DFT results

We ran PET-OMat-S+D3(BJ) (machine-learned potential) on Ge6SnSi3C6 in Pm, monoclinic and found that its speed of sound (longitudinal, polycrystalline) is 7.210 km/s, its S-wave velocity of the polycrystalline material is 4.366 km/s and its Debye temperature (elastic) is 595.6 K.
When the (110) surface plane of Cu7Ag3 in P4mm, tetragonal (t_film = 3.9 Å) is calculated with r²SCAN, the surface formation energy is 1.38 J/m2.
We ran r²SCAN on a neutral niobium vacancy (site 1 of 5) in InPd3Nb12 in Pmmm, orthorhombic (32-atom simulation cell, with respect to the elemental phases) and found that its defect formation enthalpy ΔHf is 2.58 eV.
When the (010) surface plane of Y2Se3 in C2/c, monoclinic (t_film = 6.0 Å) is calculated with HSE, the E_vac − E_CBM is 2.82 eV.
When a palladium atom occupying a titanium lattice site in beta-AuTi3 (substituted fraction x = 1/24) is calculated with mBEEF, the electronic DOS in a window of about ±0.4 eV centered on the Fermi energy is 0.956 states/eV per atom.
We ran r2SCAN+D4 on a neutral Ga vacancy (next to 2 P and 2 Sb) in Ga2Al2P3Sb in Amm2 (32-atom cell) and found that its calculated highest occupied to lowest unoccupied eigenvalue gap is 0.000 eV.
We ran GGA-PBEsol on the (11-20) surface plane of ScSH in P-6m2, hexagonal (t_film = 6.9 Å) and found that its ionization potential (IP) is 5.20 eV.
We ran vdW-DF-cx on Ni2IrGe2Si in P4mm, tetragonal and found that its electronic DOS in a window of about ±0.4 eV centered on the Fermi energy is 0.561 states/eV per atom.
When La3CaTe4 in Cmmm, orthorhombic is calculated with r²SCAN, the unit-cell edge length a is 9.174 angstrom, the cell length b is 12.93 angstrom and the c is 4.556 angstrom.
We ran DFT-LDA on Tl2PbI4 in C2/m and found that its electron band mass is 0.33 mₑ.
We ran r²SCAN on the (110) surface plane of InCuAgHf in F-43m, cubic (t_film = 9.2 Å) and found that its avg. NN distance rNN is 2.769 angstrom, its film thickness (nucleus to nucleus) is 7.763 angstrom and its closest atom–atom distance is 2.694 angstrom.
We ran r²SCAN on a neutral La vacancy in La2Ni2Sn in P4/mbm (30-atom cell, from the pure elements) and found that its defect formation enthalpy ΔHf is 3.45 eV.
When Cu substituting for Ni in BaCaNi2Si2 in P4mm (1 in 8) is calculated with r2SCAN+SOC, the electronic DOS in a window of about ±0.4 eV centered on the Fermi energy is 0.641 states/eV per atom.
When the (110) surface plane of InPdTiZr in P4mm, tetragonal (t_film = 10.6 Å) is calculated with MGGAC, the electronic DOS in a window of about ±0.2 eV centered on the Fermi energy is 0.868 states/eV per atom.
We ran r²SCAN on a neutral scandium vacancy in IrTiSc in P31m, trigonal (27-atom simulation cell, with respect to the elemental phases) and found that its defect formation enthalpy ΔHf is 3.52 eV.
When a nickel atom occupying a cobalt lattice site in Co2UGe2 in I4/mmm, tetragonal (substituted fraction x = 1/10) is calculated with GGA-PBEsol, the electronic DOS in a window of about ±0.4 eV centered on the Fermi energy is 1.700 states/eV per atom, the spin polarisation of the electronic states near the Fermi level is 55.28 %, the total magnetic moment per cell is 14.1 μB and the highest spin moment of any atom is 1.589 μB.
We ran rVV10 on a molybdenum atom occupying a zirconium lattice site in 1T-ZrTe2 in P-3m1, trigonal (substituted fraction x = 1/9) and found that its spin polarisation of the electronic states near the Fermi level is 10.55 %.
We ran r²SCAN on a neutral strontium vacancy in AlZn4Au3Sr2 in P-4m2, tetragonal (supercell size: 30 atoms) and found that its avg. 1NN radial relaxation around the defect (+ outward, − inward) is -0.063 angstrom and its maximum atomic displacement in the host lattice is 0.504 angstrom.
We ran optB88-vdW on a neutral gold vacancy (site 1 of 2) in Au3Zr in Pmmn, orthorhombic (supercell size: 32 atoms) and found that its electronic DOS in a window of about ±0.4 eV centered on the Fermi energy is 0.476 states/eV per atom.
We ran HSE on Pd5Co5Fe2 in C2/m, monoclinic (remark: doubtful: the cells may be in different spin or electronic states, so their differences needn't come from the stated change) and found that its electronic DOS in a window of about ±0.4 eV centered on the Fermi energy is 0.343 states/eV per atom and its spin polarisation of the electronic states near the Fermi level is -42.28 %.
We ran mBEEF on neutral antisite ruthenium on the cobalt sublattice (site 2 of 2) in Co3Ru4Mo in Cmm2, orthorhombic (supercell size: 32 atoms) and found that its electronic DOS in a window of about ±0.4 eV centered on the Fermi energy is 0.905 states/eV per atom, its spin polarisation of the electronic states near the Fermi level is -6.20 %, its total magnetic moment per cell is 12.36 μB and its highest spin moment of any atom is 1.448 μB.
When the (100) surface plane of CaRbSb in P4/nmm, tetragonal (t_film = 8.0 Å) is calculated with vdW-DF3-opt2, the ionization potential (IP) is 3.69 eV.
When neutral antisite gallium on the phosphorus sublattice (site 2 of 4) in AlGa3N2P2 in P1, triclinic (supercell size: 32 atoms) is calculated with HSE, the calculated highest occupied to lowest unoccupied eigenvalue gap is 0.000 eV.
We ran HISS on AuAg5 in P4/mmm and found that its electronic DOS in a window of about ±0.2 eV centered on the Fermi energy is 0.233 states/eV per atom.